Simulation summary

Within r²SCAN+rVV10, an individual vanadium atom on otherwise adsorbate-free silicon (100) with rows of buckled dimers forming a p(2×2) structure (remark: functionals disagree on its spin) is found to have a shortest distance to an Si atom at the transition state of the lowest-barrier hop of 2.44 angstrom, a Δz from the clean surface's topmost atom, at the saddle point of the hop with the lowest activation energy of 1.26 angstrom, an atoms-in-molecules (AIM) charge at the saddle point of the minimum-barrier hop of 0.77 e and an absolute Hirshfeld spin moment of the adatom at the saddle point of the easiest hop of 3.03 μ_B.